DFT results

Compound & Space group & Case & Functional & Remark & Result \\
\hline
CaLaPt$_{2}$ & Amm2 & - & r2SCAN, for its lowest face & - & E$_{surf}$ 0.75 J/m^2; Φ 2.50 eV \\
Al$_{4}$SnBi$_{2}$Te & I-42m & - & r2SCAN+rVV10 & - & calculated density 5.18 g/cc; signed distance to the hull of all other phases (positive above) 55 meV per atom; cohesive energy per atom 3.31 eV per atom \\
Ta$_{2}$Be$_{3}$Al & P6$_{3}$/mmc & - & r2SCAN & - & formation enthalpy -0.32 eV per atom \\
Mn$_{3}$CoSi$_{4}$ & R3 & Se interstitial & r2SCAN & with one Si atom pushed out of its site, with the framework broken & binding energy of a single interstitial Se atom -3.91 eV \\
double perovskite La$_{2}$NiTiO$_{6}$ & - & - & r2SCAN+U & - & modulus of rigidity 82 GPa; elastic modulus 211 GPa \\
TiGe & P2$_{1}$3 & - & r2SCAN+rVV10 & - & volume 16.1 A^3/atom \\
Ti$_{8}$CN$_{7}$ & Fm-3m & - & r2SCAN & - & B$_{0}$ 293 GPa \\
BaSn$_{3}$O$_{4}$ & R-3m & - & r2SCAN & - & volume 23.1 A^3/atom \\